{"formula": "(101) surface of α-cristobalite SiO2 with 4.9 Q³ silanols per nm²", "case": "reaction B-O-H* + TiCl4 → B-O-TiCl3* + HCl (next cycle's ligand exchange; following O-H* + BCl3 → O-BCl2* + HCl and then O-BCl2* + H2O → O-BCl(OH)* + HCl and then O-BCl(OH)* + H2O → O-B(OH)2* + HCl; the grafted B is bonded to one O of the surface), computational cell spanning 1.63 nm^2", "xc": "HSE06-D3(BJ)//r2SCAN+rVV10", "remark": "not checked against measurements", "binding energy of the reactant to the surface (negative if bound) [eV]": -0.71, "E(separated products) − E(separated reactants) [eV]": 0.18, "E(separated products) − E(separated reactants) at the best site found [eV]": -0.11, "ΔE_rxn from separated reactants to products still adsorbed on the surface [eV]": -0.14, "desorption energy of the gas-phase product [eV]": 0.32}